{"compound": "the gas-phase dissociative electron attachment e⁻ + InCpCl2 → InCl2⁻ + Cp", "method": "CCSD(T)//ωB97X-D3(BJ)", "remark": "not checked against measurements", "thermochemical threshold energy at 0 K [eV]": -1.08}
{"compound": "the gas-phase dissociative electron attachment e⁻ + Ti(OMe)4(AsH3) → Ti(OMe)4⁻ + AsH3", "method": "ωB97M-V//ωB97X-D3(BJ)", "remark": "not checked against measurements", "thermochemical threshold energy at 0 K [eV]": -0.38}
{"compound": "the gas-phase dissociative electron attachment e⁻ + ScCl2(NiPr2) → ScCl(NiPr2) + Cl⁻", "method": "B2GP-PLYP-D3(BJ)//ωB97X-D3(BJ)", "remark": "not checked against measurements", "thermochemical threshold energy at 0 K [eV]": 1.97}
{"compound": "gas-phase dissociative electron attachment e⁻ + TiCp(OMe) → Ti(OMe)⁻ + Cp", "method": "CCSD(T)//ωB97X-D3(BJ)", "remark": "not checked against measurements", "thermochemical threshold energy at 0 K [eV]": 4.02}
{"compound": "the gas-phase dissociative ionization e⁻ + Hf(OMe)4(thf) → Hf(OMe)4 + THF⁺ + 2 e⁻", "system": "thf: tetrahydrofuran", "method": "PBE0-D3(BJ)//ωB97X-D3(BJ)", "remark": "not checked against measurements", "thermochemical threshold energy at 0 K [eV]": 9.53}
{"compound": "gas-phase dissociative ionization e⁻ + TaCl3(OiPr)2 → TaCl2(OiPr)2 + Cl⁺ + 2 e⁻", "method": "PBE0-D3(BJ)//ωB97X-D3(BJ)", "remark": "not checked against measurements", "thermochemical threshold energy at 0 K [eV]": 17.18}
{"compound": "gas-phase dissociative ionization e⁻ + Mo(CO)4(py) → Mo(CO)3(py) + CO⁺ + 2 e⁻", "system": "py: pyridine", "method": "ωB97M-V//ωB97X-D3(BJ)", "remark": "not checked against measurements", "thermochemical threshold energy at 0 K [eV]": 15.66}
{"compound": "gas-phase dissociative ionization e⁻ + In(OH)(Me-amd)2 → In(Me-amd)2⁺ + OH + 2 e⁻", "system": "Me-amd: N,N'-dimethylacetamidinato", "method": "PBE0-D3(BJ)//ωB97X-D3(BJ)", "remark": "not checked against measurements", "thermochemical threshold energy at 0 K [eV]": 8.59}